Calculated properties

crystal; space group; system; method; remark; B0 [GPa]
Ba4YAsO8; Cmmm; -; SevenNet-0 (machine-learned potential); -; 87
InTlBr6; R-3; -; r2SCAN; -; 23
Co4PdCu; P-6; -; PET-OMat-S (machine-learned potential); -; 180
TiNi3; P21/m; -; PET-OMat-S (machine-learned potential); -; 187
Fe4ZnGaN2; P-6m2; -; PET-OMat-S (machine-learned potential); doubtful: it relaxed to a cell whose proportions differ from the given one's by over 8%; 124
TaTiPtAl3; P-3m1; P-3m1 chemical order, 62% hetero-pairs; PET-MAD-S 1.6 (machine-learned potential); -; 168
Mg2ZnO3; P-3m1; -; SevenNet-l3i5 (machine-learned potential); -; 150
1T-tantalum(IV) telluride; P-3m1; -; BEEF-vdW; -; 26
AlS2; P-1; at the lattice parameters of GaS2; r2SCAN+D3(BJ); -; 25
Si13C; Imm2; -; MACE-MPA-0 (machine-learned potential); -; 78
Ca2ZnGe; Fm-3m; -; PBEsol; -; 44
Pt2Ni2GeSi; P4mm; -; PBEsol; -; 221
LaTlSeTe; P-6m2; at the lattice parameters of YTlSeTe; PET-OMat-S (machine-learned potential); -; 47
Sr2SnPbO6; C2/m; -; MACE-MPA-0 (machine-learned potential); -; 127
MgNbRuAl; F-43m; -; r2SCAN; -; 166
BeMg3S2Te2; R3m; -; SG4; -; 51